Formula & Case & Theory & Remark & Thermochemical threshold energy at 0 K [eV] \\
\hline
gas-phase dissociative electron attachment e⁻ + SnCl3(acac) → SnCl3⁻ + acac & acac: acetylacetonato & PBE0-D3(BJ)//ωB97X-D3(BJ) & not checked against measurements & -1.03 \\
gas-phase DEA reaction ZrI$_3$ + e⁻ → ZrI$_2$⁻ + I & - & r2SCAN-D4//ωB97X-D3(BJ) & not checked against measurements; includes a large, rough spin-orbit shift; a ground state's spin is unsure & 2.23 \\